ωB97M(2)//PBE0-D3(BJ) run on gas-phase reaction WF6 + SiH4 → WHF5 + SiH3F (remark: not checked against measurements) finished: ΔH^‡ at 298 K for one step, referenced to isolated reactants = 112.0 kJ mol⁻¹
RPBE//rev-vdW-DF2 run on reaction Ru(dmbd)(CO)3* → Ru(CO)3* + dmbd* on Ru(0001) precovered with 3.8 NH per nm², 1.59 nm² cell, dmbd: 2,3-dimethylbutadiene (remark: a lower path may have been missed; only an estimate, as no saddle converged) finished: barrier height from the adsorbed reactant to the transition state = 1.77 eV, E_TS relative to the gas-phase reactant = 1.68 eV
transition-state theory on rev-vdW-DF2//r2SCAN+rVV10 run on disordered RuO₂ on Ru(0001) with an OH density of 3.8 nm⁻² (ruthenium native-oxide model), reaction [C4H9S]* + Ru(tmm)(CO)3 → [C4H9S]Ru(tmm)(CO)2* + CO (Ru(tmm)(CO)3 = tricarbonyl(trimethylenemethane)ruthenium) at a full inhibitor layer of butanethiol (bound by BuSH + OH* → C4H9S* + H2O; 3.8 per nm²), less one molecule per cell,, 1.57 nm² cell, gas at 10 Pa (remark: not checked against measurements; an unconfirmed saddle; its electronic state is in doubt; one patch of a glass that a learned potential made; the reference layer relaxed to a lower form; with estimated vibrations) finished: log10 of the net rate per site in s⁻¹ at 150 °C, ignoring competing reactions = -20.4, log10 of the net rate per site in s⁻¹ at 250 °C, ignoring competing reactions = -16.8, log10 of the net rate per site in s⁻¹ at 350 °C, ignoring competing reactions = -14.2
HSE06 ΔSCF on r2SCAN+rVV10 geometries run on hydroxylated α-Al₂O₃ (0001) facet with bridge-bonded OH at a surface concentration of 15.3/nm², Al atom (in CH4Al; bonded to H and C, and to 2 O of the surface) of reacted AlMe (turned into CH4Al (with H from the slab, on O)), coverage 0.73 per nm² (remark: its lab check passed, but had no case like this; other products may be lower) finished: ΔBE(Al 2p3/2) vs. the substrate peak = -0.02 eV